the Au adatom defect in free-standing monolayer WS$_{2}$ (2H phase) was studied in rev-vdW-DF2 (remark: not checked against measurements), where its binding energy of the free neutral atom to the sheet (positive if bound) equals 0.83 eV.
Within ωB97M-V//ωB97X-D3(BJ), the gas-phase dissociation Al(NH2)2⁻ → Al(NH2) + NH2⁻ (remark: not checked against measurements) is found to have a fragmentation energy at 0 K of 2.91 eV.
the gas-phase dissociation GeMe3(dmae)⁺ → GeMe2(dmae) + CH3⁺ (dmae: 2-dimethylaminoethoxo) was studied in ωB97M-V//ωB97X-D3(BJ) (remark: not checked against measurements), where its fragmentation energy at 0 K equals 5.86 eV.
Within r²SCAN+rVV10, the band of the rock of CH3 bonded to C (mixed with the rock of CH3 bonded to N; C-C stretch of CH3 bonded to C; the highest in wavenumber of 3 such; 2 modes per cell) at the reacting site after the step N-H* + Hf(NEtMe)4 → N-Hf(NEtMe)3* + HNEtMe on β-Si3N4(0001) with 6.0 NH2 and 6.0 NH per nm² (1.5 nm² cell) (remark: the product may have lower forms) is found to have a portion of the band attributable to the stated motion of 40 %.